monoclinic Na2CeBiSe4 (space group P2/m)
functional: r2SCAN+rVV10
conduction-band effective mass: 0.37 m0

HfPdZn11 (space group C2/m)
functional: r²SCAN
wavelength at the reflectance minimum: 470 nm
reflectance R(λ_dip): 53 %

monoclinic K2NaBiCl6 (space group P21/c)
functional: r2SCAN+rVV10
dNN(Bi–Cl): 2.71 angstrom
dNN(Na–Cl): 2.73 angstrom
dNN(K–Cl): 3.10 angstrom

hexagonal Y2ZnIn3 (space group P63/mmc)
functional: r²SCAN
ε2^inter(3 eV): 15
ε2^inter(5 eV): 6.3

monoclinic C8H4Cl2CuN2S4 (space group C2/m)
functional: r2SCAN+rVV10
3d orbital population per Cu atom (occupied states): 9.3
occupied Cu 3d band center relative to the Fermi level: -3.32 eV
2p orbital population per C atom (occupied states): 2.4
occupied C 2p band center relative to the Fermi level: -6.27 eV
2p orbital population per N atom (occupied states): 3.1
occupied N 2p band center relative to the Fermi level: -6.35 eV

monoclinic Mg8RuZn2 (space group C2/m)
functional: r²SCAN
ε2^inter(3 eV): 11
ε2^inter(5 eV): 2.3

monoclinic C12H4Br4O2 (space group P21/c)
functional: r2SCAN+rVV10
zz component of the O electric-field-gradient tensor in its principal axis system: -17.9 ×10²¹ V/m²
EFG asymmetry (O): 0.17
magnitude of the O quadrupole coupling constant: 11.1 MHz
highest NQR transition frequency for O: 3.31 MHz

cubic Cs2TlMoCl6 (space group Fm-3m)
functional: r2SCAN+U+rVV10
calculated minimum direct band gap: 3.68 eV
calculated SOC-corrected band gap: 3.42 eV